Simulation summary

Measurements on Co (P63/mmc) find a density of 8.9 g/cm³ (α, hexagonal) and a = 2.51, c = 4.09 Å (hcp, 298 K).
Task: estimate the DFT-PBEsol result for alpha-Co (P6_3/mmc, #194).
Answer: theoretical density 9.467 g/cm^3, average nearest-neighbor distance ⟨d_NN⟩ 2.435 Å, lattice parameter a 2.455 Å, lattice constant c 3.961 Å and avg. NN distance at the Co site (12 neighbors) 2.445 Å

Task: estimate the DFT (r2SCAN) result for NaBe4Bi3 (R-3m).
Answer: theoretical density 6.511 g/cm^3, average nearest-neighbor distance ⟨d_NN⟩ 2.603 Å, lattice parameter a 4.198 Å, lattice constant c 34.39 Å and mean first-shell distance ⟨R⟩ for the Bi site 2.609 Å

Q: What does DFT (r2SCAN) give for Zr3NiGa2Al3 (P-62m, #189)?
A: The theoretical density is 6.029 g/cm^3, the average nearest-neighbor distance ⟨d_NN⟩ is 2.599 Å, the lattice parameter a is 6.662 Å, the lattice constant c is 3.961 Å and the avg. NN distance at the Zr site (15 neighbors) is 3.104 Å.

Task: estimate the DFT (r2SCAN) result for MoMnCu6 (P-6m2, #187) (remark: not the ground state).
Answer: theoretical density 8.790 g/cm^3, average nearest-neighbor distance ⟨d_NN⟩ 2.552 Å, lattice parameter a 5.259 Å, lattice constant c 4.197 Å and avg. NN distance at the Cu site (12 neighbors) 2.606 Å

When Ta (bcc, Im-3m) is measured, the density is 16.69 g/cm³ (293 K).
Q: What does DFT (r2SCAN) give for hexagonal close-packed Ta?
A: The theoretical density is 16.21 g/cm^3, the average nearest-neighbor distance ⟨d_NN⟩ is 2.890 Å, the lattice parameter a is 2.890 Å, the lattice constant c is 5.125 Å and the avg. NN distance at the Ta site (12 neighbors) is 2.974 Å.

Q: What does hybrid DFT (HSE06) give for Ba5Se4Te (I4/m, #87)?
A: The theoretical density is 4.953 g/cm^3, the average nearest-neighbor distance ⟨d_NN⟩ is 3.290 Å, the lattice parameter a is 10.61 Å, the lattice constant c is 6.729 Å and the avg. NN distance at the Ba site (6 neighbors) is 3.360 Å.

Q: What does DFT-PBEsol give for SrMgLiSi2 (P4_2/mmc, #131)?
A: The theoretical density is 2.747 g/cm^3, the average nearest-neighbor distance ⟨d_NN⟩ is 2.683 Å, the lattice parameter a is 4.360 Å, the lattice constant c is 11.13 Å and the avg. NN distance at the Li site (4 neighbors) is 2.709 Å.

Task: estimate the HSE06+D3 result for C6H8FNSe2 (P4_1, #76).
Answer: theoretical density 2.318 g/cm^3, average nearest-neighbor distance ⟨d_NN⟩ 1.195 Å, lattice parameter a 6.983 Å, lattice constant c 15.93 Å and avg. NN distance at the Se site (2 neighbors) 1.952 Å

Q: What does DFT (r2SCAN) give for Ba2Ag3Se2Te2 (I4/mmm)?
A: The theoretical density is 6.182 g/cm^3, the average nearest-neighbor distance ⟨d_NN⟩ is 2.901 Å, the lattice parameter a is 5.369 Å, the lattice constant c is 18.85 Å and the avg. NN distance at the Te site (2 neighbors) is 2.684 Å.

Q: What does DFT-PBEsol give for OsPt6Ni (P4/mmm, #123)?
A: The theoretical density is 20.56 g/cm^3, the average nearest-neighbor distance ⟨d_NN⟩ is 2.719 Å, the lattice parameter a is 3.867 Å, the lattice constant c is 7.668 Å and the avg. NN distance at the Os site (12 neighbors) is 2.731 Å.

Task: estimate the r2SCAN+D3(BJ) result for C10H8Cl2AgI2N2 (P-1).
Answer: theoretical density 2.858 g/cm^3, average nearest-neighbor distance ⟨d_NN⟩ 1.365 Å, lattice parameter a 4.035 Å, unit-cell edge length b 8.426 Å, lattice constant c 10.22 Å and avg. NN distance at the Ag site (2 neighbors) 2.186 Å

Q: What does DFT (r2SCAN) give for RuGeO4 (Cmmm)?
A: The theoretical density is 6.560 g/cm^3, the average nearest-neighbor distance ⟨d_NN⟩ is 1.912 Å, the lattice parameter a is 6.291 Å, the unit-cell edge length b is 6.363 Å, the lattice constant c is 3.006 Å and the avg. NN distance at the Ge site (6 neighbors) is 1.911 Å.

As measured, unstrained K2SnCl6 (cubic, Fm-3m) has a density of 2.71 g/cm³.
Task: estimate the DFT-PBEsol result for cubic K2SnCl6 (Fm-3m, #225) (-0.75% uniaxial strain along [110]).
Answer: theoretical density 2.797 g/cm^3, average nearest-neighbor distance ⟨d_NN⟩ 2.669 Å, shortest center-to-vertex distance in the Sn coordination polyhedron 2.436 Å, longest Sn bond length in the first coordination shell 2.439 Å and average lateral strain 0.202 %

Q: What does DFT-PBEsol give for CoRhPtNi (Pmmm, #47)?
A: The theoretical density is 13.66 g/cm^3, the average nearest-neighbor distance ⟨d_NN⟩ is 2.583 Å, the lattice parameter a is 3.575 Å, the unit-cell edge length b is 3.729 Å, the lattice constant c is 3.789 Å and the avg. NN distance at the Co site (12 neighbors) is 2.615 Å.

Task: estimate the DFT (r2SCAN) result for Sr3Ga2SnGe (Imm2, #44).
Answer: theoretical density 4.813 g/cm^3, average nearest-neighbor distance ⟨d_NN⟩ 2.892 Å, lattice parameter a 4.341 Å, unit-cell edge length b 4.875 Å, lattice constant c 19.36 Å and avg. NN distance at the Ga site (3 neighbors) 2.564 Å

Task: estimate the DFT (r2SCAN) result for VW2AlC2 (P6_3/mmc, #194).
Answer: theoretical density 11.01 g/cm^3, average nearest-neighbor distance ⟨d_NN⟩ 2.217 Å, lattice parameter a 2.960 Å, lattice constant c 18.67 Å and avg. NN distance at the V site (6 neighbors) 2.097 Å

Experiment gives BaC2 (I4/mmm) a density of 3.9 g/cm³ (X-ray density).
Q: What does hybrid DFT (HSE06) give for BaC2 (C2/m)?
A: The theoretical density is 3.836 g/cm^3, the average nearest-neighbor distance ⟨d_NN⟩ is 1.818 Å, the lattice parameter a is 8.067 Å, the unit-cell edge length b is 4.394 Å, the lattice constant c is 8.297 Å and the conventional-cell β is 108.2 degrees.

Q: What does DFT (r2SCAN) give for MoCu3 (P6_3/mmc, #194)?
A: The theoretical density is 9.397 g/cm^3, the average nearest-neighbor distance ⟨d_NN⟩ is 2.562 Å, the lattice parameter a is 5.323 Å, the lattice constant c is 4.128 Å and the d_min(Mo–any atom) is 2.595 Å.

Q: What does DFT (r2SCAN) give for Mn3NiS6 (R-3, #148) (remark: doubtful)?
A: The theoretical density is 4.035 g/cm^3, the average nearest-neighbor distance ⟨d_NN⟩ is 2.373 Å, the lattice parameter a is 5.958 Å, the lattice constant c is 16.70 Å and the avg. NN distance at the Mn site (6 neighbors) is 2.399 Å.

Task: estimate the DFT-PBEsol result for MnCo5P (P4/mmm, #123).
Answer: theoretical density 8.591 g/cm^3, average nearest-neighbor distance ⟨d_NN⟩ 2.260 Å, lattice parameter a 3.504 Å, lattice constant c 5.993 Å and mean first-shell distance ⟨R⟩ for the Co site 2.343 Å

Task: estimate the DFT-PBEsol result for MnNi7 (I4/mmm, #139).
Answer: theoretical density 9.116 g/cm^3, average nearest-neighbor distance ⟨d_NN⟩ 2.441 Å, lattice parameter a 3.480 Å, lattice constant c 14.02 Å and avg. NN distance at the Ni site (8 neighbors) 2.456 Å

Q: What does DFT (r2SCAN) give for Nb2MoSiGe5 (C2, #5)?
A: The theoretical density is 8.002 g/cm^3, the average nearest-neighbor distance ⟨d_NN⟩ is 2.614 Å, the lattice parameter a is 4.881 Å, the unit-cell edge length b is 8.536 Å, the lattice constant c is 6.704 Å and the conventional-cell β is 90.09 degrees.

Q: What does r2SCAN+D3(BJ) give for ZrTi4Te10 (P-3m1, #164)?
A: The theoretical density is 6.238 g/cm^3, the average nearest-neighbor distance ⟨d_NN⟩ is 2.790 Å, the lattice parameter a is 3.822 Å, the lattice constant c is 32.79 Å and the avg. NN distance at the Te site (3 neighbors) is 2.790 Å.

Task: estimate the DFT-PBEsol result for CrTa2CN2 (I4/mmm).
Answer: theoretical density 12.32 g/cm^3, average nearest-neighbor distance ⟨d_NN⟩ 2.076 Å, lattice parameter a 3.029 Å, lattice constant c 13.34 Å and avg. NN distance at the Ta site (6 neighbors) 2.177 Å

Q: What does hybrid DFT (HSE06) give for NaBiW2S8 (C2/m)?
A: The theoretical density is 5.007 g/cm^3, the average nearest-neighbor distance ⟨d_NN⟩ is 2.339 Å, the lattice parameter a is 12.26 Å, the unit-cell edge length b is 13.39 Å, the lattice constant c is 8.654 Å and the conventional-cell β is 126.9 degrees.

Task: estimate the hybrid DFT (HSE06) result for SnPtS4 (P-4m2, #115).
Answer: theoretical density 5.587 g/cm^3, average nearest-neighbor distance ⟨d_NN⟩ 2.434 Å, lattice parameter a 7.217 Å and lattice constant c 10.09 Å

Q: What does DFT (r2SCAN) give for La3AlO6 (R-3, #148) (at 9 GPa)?
A: The theoretical density is 6.748 g/cm^3, the average nearest-neighbor distance ⟨d_NN⟩ is 2.038 Å and the avg. NN distance at the La site (6 neighbors) is 2.431 Å.

Q: What does DFT-PBEsol give for TiNi2 (Fd-3m, #227)?
A: The theoretical density is 7.575 g/cm^3, the average nearest-neighbor distance ⟨d_NN⟩ is 2.474 Å, the lattice parameter a is 6.617 Å and the avg. NN distance at the Ni site (6 neighbors) is 2.340 Å.

Task: estimate the DFT-PBEsol result for Cd2Mg4S3Se3 (P3m1, #156).
Answer: theoretical density 3.629 g/cm^3, average nearest-neighbor distance ⟨d_NN⟩ 2.505 Å, lattice parameter a 4.139 Å, lattice constant c 20.21 Å and avg. NN distance at the Mg site (4 neighbors) 2.512 Å

Task: estimate the DFT (r2SCAN) result for Cd3In (Pm-3m, #221) (+0.8% biaxial strain in the (001) plane).
Answer: theoretical density 8.221 g/cm^3, average nearest-neighbor distance ⟨d_NN⟩ 3.175 Å, shortest center-to-vertex distance in the Cd coordination polyhedron 3.175 Å, longest Cd bond length in the first coordination shell 3.202 Å and out-of-plane strain ε_⊥ for the (001) orientation -0.913 %

Task: estimate the DFT-PBEsol result for Hg2Sn4Se5Te (P3m1).
Answer: theoretical density 7.520 g/cm^3, average nearest-neighbor distance ⟨d_NN⟩ 2.934 Å, lattice parameter a 4.221 Å, lattice constant c 20.01 Å and avg. NN distance at the Hg site (6 neighbors) 2.926 Å

Q: What does DFT (r2SCAN) give for Mo3Ni5 (Pmm2, #25)?
A: The theoretical density is 9.744 g/cm^3, the average nearest-neighbor distance ⟨d_NN⟩ is 2.516 Å, the lattice parameter a is 3.493 Å, the unit-cell edge length b is 5.272 Å, the lattice constant c is 5.380 Å and the avg. NN distance at the Ni site (12 neighbors) is 2.583 Å.